Computed values

r2SCAN+U run on SrLa2CoO6 in Cmcm, #63 finished: largest site-resolved magnetic moment = 2.15 μB, magnetization = 0.00 T, energy by which FM order is favored over the best competing order = -2 meV per magnetic atom
r²SCAN run on MnCo2Ir in Pmmm, #47 finished: largest site-resolved magnetic moment = 3.53 μB, magnetization = 0.95 T, magnitude of the spin polarisation of the Fermi-level density of states = 47 %, energy by which FM order is favored over the best competing order = -128 meV per magnetic atom
r2SCAN+U run on Fe2O3 in P-31c finished: largest site-resolved magnetic moment = 4.00 μB, magnetization = 1.09 T, energy by which FM order is favored over the best competing order = -161 meV per magnetic atom; vs expt.: Fe2O3 (α, corundum, R-3c): ordered moment = 5 μB (for Fe, approximate, neutron diffraction); Fe2O3 (γ (maghemite)): saturation magnetisation = 0.503 T (bulk)
r2SCAN+U run on Mn4Al2B4O12Te in I-42m, #121 finished: largest site-resolved magnetic moment = 4.10 μB, magnetization = 0.00 T, energy by which FM order is favored over the best competing order = -15 meV per magnetic atom
r²SCAN run on MnInGaAlO6 in P1, #1 finished: largest site-resolved magnetic moment = 3.22 μB, magnetization = 0.00 T, energy by which FM order is favored over the best competing order = -13 meV per magnetic atom
r²SCAN run on Sc3N in C2/m, #12 finished: largest site-resolved magnetic moment = 0.31 μB, magnetization = 0.00 T, magnitude of the spin polarisation of the Fermi-level density of states = 0.00 %, energy by which FM order is favored over the best competing order = -16 meV per magnetic atom
r²SCAN run on Ba4Gd3Y5O15 in Pm, #6 finished: largest site-resolved magnetic moment = 6.85 μB, magnetization = 0.00 T, energy by which FM order is favored over the best competing order = -4 meV per magnetic atom
r²SCAN run on Ba2La2NiAs4 in Fd-3m, #227 finished: largest site-resolved magnetic moment = 0.45 μB, magnetization = 0.00 T, magnitude of the spin polarisation of the Fermi-level density of states = 0.00 %, energy by which FM order is favored over the best competing order = -6 meV per magnetic atom